Calculated properties

1. BAsO3 (space group R3c, #161), (01-12)-oriented surface: r2SCAN meta-GGA E_surf 0.30 J/m²